DFT results

- tin monosulfide in #19, (001) surface plane, thickness t = 8.3 Å: PBEsol electron affinity χ 3.81 eV; vs expt.: SnS (Pnma): electron affinity = 3.65 eV (single crystal, 300 K, XPS and IPES)
- Ba4As2O in I4mm, (100) surface, 12.6 Å film: N12-SX electron affinity χ 1.85 eV
- Ga2AlBAs4 in Cm, (010) surface, 9.6 Å film: WC electron affinity χ 4.41 eV
- cadmium mercury telluride CdHgTe$_{2}$ in #62, (001) surface plane, thickness t = 6.0 Å: r2SCAN electron affinity χ 4.03 eV
- potassium zinc phosphide KZnP, (11$\bar{2}$0)-oriented slab, ca. 8 Å thick, outermost potassium exchanged for sodium: LDA electron affinity χ 3.51 eV
- ClHNiO in #186, (11$\bar{2}$0) surface plane, thickness t = 5.0 Å: HISS electron affinity χ 3.38 eV
- Ge$_{2}$Si$_{2}$Sn in #12, (100) surface plane, 10.1 Å thick hydrogen-passivated film: LDA electron affinity χ 3.96 eV
- As$_{3}$B$_{2}$In$_{2}$P in #8, (010) surface plane, thickness t = 9.3 Å: r2SCAN electron affinity χ 3.96 eV
- Rb2Se5 in C2/m, (010) surface, 8.5 Å film: r2SCAN electron affinity χ 3.03 eV
- (010)-oriented AuSr₂N surface in P2₁/m, slab thickness = 7.8 Å: r2SCAN electron affinity χ 2.71 eV
- antimony oxysulfide in #36, (110) surface plane, thickness t = 3.7 Å: r2SCAN electron affinity χ 4.06 eV
- calcium hexafluorotitanate in #12, (010) surface plane, thickness t = 11.6 Å: r2SCAN electron affinity χ 4.83 eV
- S$_{4}$SeZn$_{5}$ in #119, (100) surface plane, thickness t = 5.7 Å: PBEsol electron affinity χ 3.71 eV
- Cu2SnS3 in Cmc21, (110) surface, 11.4 Å film: LDA electron affinity χ 5.00 eV
- radium gallium arsenide RaGaAs in #156, (11$\bar{2}$0) surface plane, thickness t = 13.1 Å: HISS electron affinity χ 2.67 eV
- CClO$_{2}$Pb in #12, (110) surface plane, thickness t = 4.1 Å: PBEsol electron affinity χ 3.73 eV
- GeO$_{6}$Si$_{2}$ in #15, (001) surface plane, thickness t = 9.0 Å: HSE06 electron affinity χ 5.25 eV
- Mg2Cd3SeTe4 in R3m, (11-20) surface, 4.5 Å film: r2SCAN electron affinity χ 3.22 eV
- barium bismuth fluoride BaBi$_{2}$F$_{12}$ in #2, 2D slab, 2 monolayers: HSE06+D3(BJ) electron affinity χ 7.27 eV
- Pb$_{3}$S$_{4}$SeSn$_{2}$ in #107, (100) surface plane, thickness t = 4.2 Å: HSE06 electron affinity χ 3.03 eV
- lithium oxide in #136, (001) surface plane, thickness t = 4.6 Å: HISS electron affinity χ 1.57 eV
- silver zinc indium selenide AgZnInSe$_{3}$ in #8, (010) surface plane, thickness t = 8.3 Å: r2SCAN electron affinity χ 4.21 eV
- indium gallium aluminum antimonide InGa$_{4}$AlSb$_{6}$ in #8, (010) surface plane, thickness t = 13.1 Å: HISS+SOC electron affinity χ 3.80 eV
- thallium indium iodide TlIn$_{4}$I$_{5}$ in #71, (100) surface plane, thickness t = 4.8 Å: PBEsol electron affinity χ 2.68 eV
- Ag2HgSiS3Se in Cm, (010) surface, 3.9 Å film: HSE06 electron affinity χ 4.54 eV
- Ba3SnCl2, (010) film, about 10 Å thick (on the ordered crystal's own axes), with Ca for the outermost Ba: r2SCAN electron affinity χ 2.78 eV
- Al5P3As2 in C2, (100) surface, 8.8 Å film: r2SCAN electron affinity χ 4.64 eV
- francium astatide in #221, (110) surface plane, thickness t = 6.6 Å: HSE06 electron affinity χ 1.90 eV
- calcium hydride iodide, Sr-for-Ca substitution (SrCa) in a sheet, 25% Sr doping: HSE06 electron affinity χ 2.42 eV
- sodium beryllium phosphide NaBeP in #194, (11$\bar{2}$0) surface plane, thickness t = 3.7 Å: HSE06 electron affinity χ 1.70 eV
- barium orthogermanate in #139, (001) surface plane, thickness t = 19.4 Å: HSE06 electron affinity χ 0.62 eV
- Ga3TeSeS, sheet: PBEsol (remark: doubtful) electron affinity χ 3.77 eV